Compound & Space group & System & Method & Remark & Result \\
\hline
α-cristobalite SiO2(101) with 4.9 NH2 per nm² & - & reaction N-H* + SiH(NMe2)3 → N-SiH(NMe2)2* + HNMe2 (first ligand exchange), 1.63 nm² cell & HSE06-D3(BJ)//r2SCAN+rVV10 & not checked against measurements; the surface is metastable, as it has a lower form & adsorption energy before reaction (negative if bound) -0.89 eV; reaction energy (from the separated reactants to the separated products) -0.46 eV; reaction energy (from the separated reactants to the separated products, at the best site found) -0.60 eV; reaction energy (from the separated reactants to the adsorbed products, before desorption) -0.93 eV; desorption energy of the gaseous product 0.48 eV \\
aqueous-phase oxidation of Si(OSiH3)2(OH)-CH3 at its Si-C bond by H2O2 with F⁻ anion (cluster model of a low-k organosilicate) & - & 3 further explicit waters, etchant at 1 mol/L, its parts already together, multistep oxidation & LC-ωPBE-D3(BJ)/SMD//B3LYP-D4 & this method missed its lab check & Gibbs energy of the reactant complex relative to the separated reactants (25 °C) 18.0 kJ/mol; Gibbs energy of the intermediate relative to the separated reactants (adduct, 25 °C) 76.0 kJ/mol; Gibbs energy of the second transition state relative to the separated reactants (C-O forms, Si-C breaks, O-O breaks and H transfer, 25 °C) 188.2 kJ/mol; Gibbs energy of the product complex relative to the separated reactants (25 °C) -325.6 kJ/mol \\
Ru diffusion along the Σ9 (221)[1-10] symmetric tilt grain boundary in fcc Ir & - & - & PBEsol & the same calculation in r2SCAN missed its lab check & energy of the substitutional Ru above the most stable state of Ru there 0.00 eV; energy of the pair of substitutional Ru and a vacancy on Ir sites above the most stable state of Ru there 1.63 eV \\
interface-adjacent O vacancy for o-Hf0.5Zr0.5O2(100) on a-Al2O3 & - & 5.1 Å into the amorphous Al2O3 from interface 1, at a site bonded to 3 Al & HSE06 & one site in one model; this method missed its lab check & isotropic Al-27 hyperfine coupling of the atom with the most spin (charge state +1) 793.8 MHz \\
the reactant complex of the gas-phase protolysis Ti(CH3O)3I + CH3OH → Ti(CH3O)4 + HI & - & singlet & ωB97X-D3(BJ) & - & H-I distance (bond that the reaction forms) 2.80 Å; H-I Mayer bond order (bond that the reaction forms) 0.04 \\
amorphous gallium zinc oxide with an atomic Ga:Zn ratio of 1:2 & - & O atom (bonded to 2 Ga and 1 Zn at 1.84 to 1.97 Å), defect-free, quenched sample 6 & HSE06 on r2SCAN geometries & such values missed their lab check; a learned potential made the glass & quadrupole coupling C_Q of ¹⁷O 5.87 MHz \\
amorphous In-Ga oxide (In:Ga = 1:1) & - & In atom (bonded to 5 O at 2.07 to 2.18 Å), defect-free, quenched sample 7 & HSE06 on r2SCAN geometries & such values missed their lab check, which had only other elements; a learned potential made the glass & quadrupole coupling C_Q of ¹¹⁵In 227 MHz \\
ruthenia & P42/mnm & bound F–vacancy pair, with the vacancy on the Ru site,, F next to 2 Ru and 2 O, host O displaced off the lattice sites & r2SCAN+rVV10 on rescaled r2SCAN geometries & not checked against measurements; run without spin, though r2SCAN would give the crystal moments & binding energy of interstitial F to the vacancy (positive if they attract, without zero-point energy) 2.10 eV; binding energy of interstitial F to the vacancy (positive if they attract, with zero-point energy from r2SCAN) 2.11 eV \\
Br in place of one Ti atom 5.1 Å below the Si/Ti-terminated TiSi(210) surface & - & axes b < c < a & rev-vdW-DF2 & - & height of Br above the clean surface's top atoms -5.53 Å; displacement of Br from the lattice site 0.77 Å; distance from Br to the nearest Si 2.29 Å; distance from Br to the nearest Ti 2.61 Å; Bader charge of Br -0.75 e; largest displacement of a host atom 0.45 Å \\
alpha-aluminum(III) oxide & R-3c & Te-on-O substitution, net spin 0 μB at charge +6 and 1 μB at charge +5 & HISS & it has rearranged away from the named sites; the same atoms are lower as another defect; an unsure charge correction; this method missed its lab check & transition level above valence band (+6/+5) 1.99 eV; transition level below conduction band (+6/+5) 7.46 eV \\
free-standing (010) slab of polar orthorhombic (Pca21) ZrO2 with 6 cation layers & - & polar axis c, 2×1 cell, bare, doped with 1 Ti for Zr per 54 Å² cell, dopants in the second cation layer & LDA on r2SCAN+rVV10 geometries & not checked against measurements & solution energy (taking up rutile TiO2 and giving off monoclinic ZrO2) -0.242 eV per Ti; change on doping in the vacuum-level step (face near the dopants minus far face) -0.17 eV \\
ruthenium monosilicide & Pm-3m & Mn diffusing interstitially & r2SCAN & - & magnetic moment of Mn (in the lowest state) 3.78 μB; relaxation volume (in the lowest state) 26.0 Å³; shortest Mn-Ru distance (in the lowest state) 2.62 Å; shortest Mn-Si distance (in the lowest state) 2.65 Å \\
amorphous oxide with a metal composition of In:Ga:Zn = 5:1:3 & - & nearest metal to an H on metal at an O vacancy holding one H (charge +1) & r2SCAN & such values missed their lab check; a learned potential made the glass; some sites include a lasting rearrangement of the glass & size of the quadrupole coupling C_Q of ⁶⁷Zn (mean over 6 sites where that is Zn) 20.4 MHz; size of the quadrupole coupling C_Q of ⁶⁷Zn (lowest of 6 sites where that is Zn) 12.1 MHz; size of the quadrupole coupling C_Q of ⁶⁷Zn (highest of 6 sites where that is Zn) 38.4 MHz; scatter (1σ) of the size of the quadrupole coupling C_Q of ⁶⁷Zn (over 6 sites where that is Zn) 9.7 MHz \\
diantimony tritelluride & - & antimony recoil atom, tetradymite structure, bonded to 6 Te, 140-atom cell at 0 K, at r2SCAN+rVV10's lattice, kicked about 3° off the line of one of its bonds, away from that neighbour, 3° from pointing at a bonded neighbour, 127° from the c axis, on a line that passes 0.2 Å from the Te atom 3.2 Å ahead & r2SCAN molecular dynamics & not checked against measurements & threshold displacement energy (for any lasting damage) 21.6 eV; threshold displacement energy (for a Frenkel pair, not necessarily of the struck atom) 21.6 eV \\
reactant complex of the gas-phase abstraction Cu(Me-amd) + O → Cu(CH3NC(CH3)NCH2) + OH & - & triplet; Me-amd: N,N'-dimethylacetamidinate & PBE0-D3(BJ)//ωB97X-D3(BJ) & not checked against measurements & enthalpy at 298 K relative to the separated reactants -266.2 kJ/mol \\
reaction Ru(CH2CHCH2)2(cod)* + O* → Ru(cyclo[CCH2CH2CHCHCH2CH2CH])(CH2CHCH2)2* + OH* on Ru(0001) precovered with 7.5 O per nm² & - & 1.59 nm² cell, cod: 1,5-cyclooctadiene & harmonic transition-state theory on RPBE//rev-vdW-DF2 & the barrier may be too high, as the path starts above the reactants' lowest state; may be too fast, as any rise to the separated fragments isn't counted & log10 of the forward rate constant in s⁻¹ (200 °C, per site at unit coverages) -14.6; log10 of the forward rate constant in s⁻¹ (300 °C, per site at unit coverages) -9.9; log10 of the forward rate constant in s⁻¹ (400 °C, per site at unit coverages) -6.6 \\
HfSiO4 & I41/amd & Al on Si's site next to B on Si's site, charge -1, spin 1/2, about Cs symmetry, nucleus: Si with 4 O at 1.63 to 1.64 Å, 4.15 Å from the atom with the most spin & HSE06 & - & net spin on the atom (in its Voronoi cell) 0.000 electrons \\
MoCl5(ads) → MoCl4(ads) + Cl(ads) on Mo(321) at a Si precoverage of 5.4 nm⁻² & - & 1.11 nm² cell & RPBE//rev-vdW-DF2 & - & energy of the transition state relative to the gas-phase reactant -2.39 eV \\
formation of dissolved [Ba(C2O4)(H2O)8] from [Ba(H2O)9]²⁺ and C2O4²⁻ in water with release of H2O & - & ligand, in any protonation state: oxalate & r2SCAN-D4/SMD//B3LYP-D4 with 12 explicit outer waters & the same calculation in ωB97M-V/SMD missed its lab check; the method's mean absolute error on like measurements is 2.9 log units & log10 of the binding constant at 25 °C 2.6 \\
Pca2₁ Hf0.5Zr0.5O2 with Sc on 12.5% and W on 6.25% of the cation sites & - & stress-free, one quasi-random Hf13Zr13Sc4W2O64 cell & PBEsol & not checked against measurements & lattice constant a 5.239 Å; lattice constant b 5.017 Å; lattice constant c 5.045 Å \\
C & Fd-3m & B on C's site next to a vacancy of C, net spin 1 μB at charge -2 and 0 μB at charge -3 & r2SCAN & the pair isn't bound at some charges; an unsure charge correction; one charge would lose its carrier to a band; the carrier changes its orbital on the way; from an extrapolated curve; such barriers missed their lab check, and real ones can be far lower & classical capture barrier from the configuration-coordinate curves (electron capture at charge -2) 0.23 eV \\
substitutional defect As_Ga in an unsupported GaS sheet one monolayer thick & - & - & r2SCAN+rVV10 + SOC & such values missed their lab check & transition level above valence band (0/-1) 2.25 eV; transition level below conduction band (0/-1) 0.55 eV; transition level relative to the vacuum level (0/-1) -4.24 eV; transition level above valence band (-1/-2) 2.90 eV; transition level below conduction band (-1/-2) -0.10 eV; transition level relative to the vacuum level (-1/-2) -3.59 eV \\
Ti substituting for Al at the coincidence interface of NiAl(110) with N-terminated wurtzite AlN(000-1) & - & substituting for Al 0.8 Å from the interface plane, one solute atom per 0.93 nm², matched at 8:11 surface cells, rotated by 12.4°, AlN strained by 3.7% and -2.7% & r2SCAN & not checked against measurements; an idealized interface, with no sites tried inside the AlN & segregation energy from a substitutional site in bulk NiAl (negative if bound) -0.19 eV \\
CuAl2 & I4/mcm & free-standing 0.8 nm thick (100) film, 8 atomic layers, both faces Al-terminated and cut 1.09 Å above the next Al layer, with 3.5 Cl atoms/nm² adsorbed in an ordered layer on the top face, 300 K, current along [001], by projection on atomic spheres & r2SCAN & - & share of the ballistic conductance (layer 6 from the top, Cu) 21.7 %; share of the ballistic conductance (layer 7 from the top, Al) 9.5 %; share of the ballistic conductance (layer 8 from the top, Al) 8.5 % \\